Computed values

| formula | space group | case | functional | remark | Fermi contact term for ³⁵Cl [MHz] | anisotropic ³⁵Cl hyperfine parameter b (A∥ = a + 2b) [MHz] |
|---|---|---|---|---|---|---|
| 4H-SiC | P63mc | Cl on C's site next to Ti on Si's site, 4H polytype, charge +2, spin 1/2, on the quasi-cubic site of C and the quasi-cubic site of Si, about Cs symmetry, nucleus: Cl with 3 Si at 2.28 to 2.31 Å and 1 Ti at 2.42 Å, part of the defect, 2.42 Å from the atom with the most spin | hybrid DFT (HSE06) | rough, as it's sensitive to the k-mesh; the isotropic part lacks core polarization; in a test radical the isotropic part was over 25% off the all-electron value | -7.40 | -0.41 |